{"formula": "Na2Te(111) (Fm-3m) deposited on MgBe2N2(0001) (P-3m1)", "xc": "r2SCAN+rVV10", "interfacial work of separation [J m⁻²]": 0.357, "shortest interatomic distance across the interface [Å]": 2.71, "interface dipole barrier [eV]": -0.168}
{"formula": "Ag(111) (Fm-3m) deposited on Ti2C(100) (Fd-3m), fit 3", "xc": "r2SCAN+rVV10", "interfacial work of separation [J m⁻²]": 2.11, "shortest interatomic distance across the interface [Å]": 2.34, "contact potential difference [eV]": 0.620}
{"formula": "CaF2(110) (Fm-3m) deposited on La2Si2O7(011) (P2_1/c)", "xc": "r2SCAN+rVV10", "interfacial work of separation [J m⁻²]": 1.33, "shortest interatomic distance across the interface [Å]": 2.24, "interface dipole barrier [eV]": 0.726}
{"formula": "P2/c YTaO4(001) on I4/mmm Ba2ZrO4(110)", "xc": "r2SCAN+rVV10", "interfacial work of separation [J m⁻²]": 1.56, "shortest interatomic distance across the interface [Å]": 2.07, "interface dipole barrier [eV]": 1.65}
{"formula": "P63/mmc TaS2(0001) on C2/m Nb2Se(001)", "xc": "r2SCAN+rVV10", "interfacial work of separation [J m⁻²]": 1.03, "shortest interatomic distance across the interface [Å]": 2.67, "contact potential difference [eV]": 2.55}
{"formula": "Ir(111)/ZnO(10−10) interface", "xc": "r2SCAN+rVV10", "remark": "this method failed a lab check: a work of adhesion's change between two substrates", "interfacial work of separation [J m⁻²]": 1.70, "Wad (capped at 2γ_metal) [J m⁻²]": 1.70, "contact angle [deg]": 115}
{"formula": "CdBr2(0001) (P6_3mc) [4H polytype] deposited on RbBr(100) (Fm-3m)", "xc": "r2SCAN+rVV10", "interfacial work of separation [J m⁻²]": 0.178, "shortest interatomic distance across the interface [Å]": 3.72, "interface dipole barrier [eV]": 0.0502}
{"formula": "BaZnF4(010) (Cmc2_1) deposited on YN(100) (Fm-3m)", "xc": "r2SCAN+rVV10", "interfacial work of separation [J m⁻²]": 0.603, "shortest interatomic distance across the interface [Å]": 2.35, "interface dipole barrier [eV]": -0.448}